First-principles data

Mo in Im-3m by BEEF-vdW → lattice parameter a 3.166 Å; vs experimental value: a = 3.147 Å (powder, 298 K, X-ray diffraction)